| compound | space group | system | functional | remark | result |
|---|---|---|---|---|---|
| AlCrSe3 | Cmc21, #36 | - | mBEEF | - | highest spin moment of any atom 3.193 Bohr magnetons |
| Hg3CdSSe3 | Amm2, #38 | - | SCAN+rVV10 | - | formation energy from the elements -0.31 eV/atom |
| Co5MoWTi | Amm2, #38 | - | GGA-PBEsol | - | DOS near EF (about ±0.4 eV) 1.098 states/eV per atom; spin polarization near the Fermi level 1.72 %; highest spin moment of any atom 0.379 Bohr magnetons |
| SnNiRhHf | F-43m, #216 | neutral Ni-on-Sn antisite defect, supercell size: 32 atoms, reference: pure elements | GGA-PBEsol | - | E_f 1.16 eV |
| Sn4Si3Ge5 | Cm, #8 | - | HSE06 | - | formation energy from the elements 0.10 eV/atom |
| W3Ta13 | Amm2, #38 | neutral Ta vacancy defect (site 2 of 7), 32-site supercell | r²SCAN | - | DOS near EF (about ±0.4 eV) 1.042 states/eV per atom |
| ZnPt2Rh | I4/mmm, #139 | neutral Pt vacancy defect, 32-site supercell | r²SCAN | doubtful | M_tot per cell 7.247 Bohr magnetons |
| NiSi | - | (001)-oriented slab, thickness ~8 Å, Co replacing the outermost Ni atoms | HSE06 | - | calculated E_gap 0.00 eV |
| PtAg3 | Pm-3m | Fe substituting for Ag, 4.17% Fe | HSE06 | - | DOS near EF (about ±0.4 eV) 0.217 states/eV per atom; spin polarization near the Fermi level -3.79 %; M_tot per cell 3.882 Bohr magnetons; highest spin moment of any atom 3.639 Bohr magnetons |
| wolframite-type ScTaO4 | P2/c | - | evGW@r2SCAN | - | onset energy of strong light absorption (abs. coeff. 10/μm) 7.036 eV; reflectivity at 589 nm 11.52 %; optical constant n at 589 nm 2.028; extinction coefficient k at 589 nm 0.000; optical constant n at 193 nm 2.563; extinction coefficient k at 193 nm 0.000 |
| Y2OBr2 | C2/m | - | r2SCAN+D3(BJ) | doubtful: the gap is so narrow that the bands may be crossed or inverted | calculated E_gap 0.08 eV |
| Ge5Si2C | Cmm2, #35 | neutral Ge vacancy defect (site 3 of 3), supercell size: 32 atoms, reference: pure elements | GGA-PBEsol | - | E_f 1.40 eV |